DFT results

According to DD-RSH-CAM, a Ho substitutional on Cu in orthorhombic KCu2NbSe4 [Ama2] (at (0.25, 0.39, 0.25) on the 4b Wyckoff position) (remark: 4f levels left out) has a (2+/+) defect level above the top of the valence band of 1.23 eV, a (2+/+) defect level below the bottom of the conduction band of 1.50 eV, a (+/0) defect level above the top of the valence band of 1.76 eV, a (+/0) defect level below the bottom of the conduction band of 0.97 eV, a (0/-) defect level above the top of the valence band of 2.31 eV and a (0/-) defect level below the bottom of the conduction band of 0.41 eV. According to r²SCAN with HSE06 band edges, Hf_Mg in MgHf2O5 [Cmcm] has a (2+/0) defect level above the top of the valence band of 5.33 eV, a (2+/0) defect level below the bottom of the conduction band of 1.12 eV, a (0/-) defect level above the top of the valence band of 5.38 eV, a (0/-) defect level below the bottom of the conduction band of 1.07 eV, a (-/2-) defect level above the top of the valence band of 5.59 eV and a (-/2-) defect level below the bottom of the conduction band of 0.86 eV. According to HSE, Ni on Si's site in amorphous SiO2 (mean over sites) (remark: this method failed its lab check; a learned potential made the glass; HSE06 spreads holes too much in silica) has a (+/0) defect level above the top of the valence band of 0.91 eV and a (+/0) defect level below the bottom of the conduction band of 6.58 eV. According to HSE, S_i in alpha-yttrium sulfide fluoride [P4/nmm] (remark: further charges may be stable) has a (4+/2+) defect level above the top of the valence band of 0.23 eV, a (4+/2+) defect level below the bottom of the conduction band of 2.05 eV, a (2+/0) defect level above the top of the valence band of 0.70 eV and a (2+/0) defect level below the bottom of the conduction band of 1.58 eV. At the HSE level, C_Bi in cubic antiperovskite Sr3BiN shows a (+/0) defect level above the top of the valence band of 0.13 eV, a (+/0) defect level below the bottom of the conduction band of 0.79 eV, a (0/-) defect level above the top of the valence band of 0.46 eV and a (0/-) defect level below the bottom of the conduction band of 0.46 eV. According to HSE, Al_Ge in TlAlGeS3 [P2_1/m] (remark: further charges may be stable) has a (+/-) defect level above the top of the valence band of 0.52 eV and a (+/-) defect level below the bottom of the conduction band of 0.59 eV. According to PBE0, Sr on La's site next to a vacancy of Al in rhombohedral LaAlO3 [R-3c] (remark: the host may rearrange around Sr_La–v_Al(0); a level of Sr_La–v_Al may be missing) has a (0/4-) defect level above the top of the valence band of 1.74 eV. At the HSE level, H_i in ordered GeSe0.5S0.5 [Pmc2_1] shows a (+/-) defect level above the top of the valence band of 0.84 eV and a (+/-) defect level below the bottom of the conduction band of 0.71 eV. At the r²SCAN with HSE06 band edges level, W_Y in YAG (yttrium aluminum garnet) shows a (3+/2+) defect level above the top of the valence band of 1.69 eV, a (3+/2+) defect level below the bottom of the conduction band of 4.56 eV, a (2+/+) defect level above the top of the valence band of 3.06 eV, a (2+/+) defect level below the bottom of the conduction band of 3.19 eV, a (+/0) defect level above the top of the valence band of 4.77 eV and a (+/0) defect level below the bottom of the conduction band of 1.49 eV. According to HSE, a vanadium-on-hafnium substitution in Tl2HfSe3 [P2_1/m] (remark: further charges may be stable) has a (-/2-) defect level above the top of the valence band of 0.37 eV and a (-/2-) defect level below the bottom of the conduction band of 0.66 eV. At the DD-RSH-CAM level, V_Zn in Sr2ZnSbP [P2_1/m] (remark: further charges may be stable) shows a (2+/0) defect level above the top of the valence band of 0.15 eV, a (2+/0) defect level below the bottom of the conduction band of 0.98 eV, a (0/2-) defect level above the top of the valence band of 0.54 eV and a (0/2-) defect level below the bottom of the conduction band of 0.59 eV. At the HSE level, the (C_O + Ba_Hf) complex in monoclinic hafnia (remark: the host may rearrange around Ba_Hf–C_O(+6); Ba_Hf–C_O(+6) may not be converged; the host may rearrange around Ba_Hf–C_O(+4); Ba_Hf–C_O(+4) may not be converged) shows a (6+/4+) defect level above the top of the valence band of 0.41 eV and a (6+/4+) defect level below the bottom of the conduction band of 5.31 eV. At the HSE level, Mn_i in rhombohedral germanium monotelluride (remark: further charges may be stable) shows a (2+/+) defect level above the top of the valence band of 0.49 eV and a (2+/+) defect level below the bottom of the conduction band of 0.23 eV. At the DD-RSH-CAM level, Mg on Al's site in kyanite (Al2SiO5) [P-1] (site 2i at 0.45 0.7 0.7) (remark: further charges may be stable) shows a (+/0) defect level above the top of the valence band of 1.69 eV and a (+/0) defect level below the bottom of the conduction band of 8.30 eV. According to r²SCAN with HSE06 band edges, Hf_Nb in Nb2O2(Se2O5)(SeO3)2 [Pc] (position 2a, x/a = 0.35, y/b = 0.49, z/c = 0.89) has a (0/-) defect level above the top of the valence band of 0.82 eV and a (0/-) defect level below the bottom of the conduction band of 2.90 eV. According to r²SCAN with HSE06 band edges, Nb_Zr in K2ZrGe2O7 [C2/c] has a (+/0) defect level above the top of the valence band of 4.33 eV, a (+/0) defect level below the bottom of the conduction band of 1.61 eV, a (0/-) defect level above the top of the valence band of 5.03 eV, a (0/-) defect level below the bottom of the conduction band of 0.91 eV, a (-/3-) defect level above the top of the valence band of 5.04 eV and a (-/3-) defect level below the bottom of the conduction band of 0.90 eV.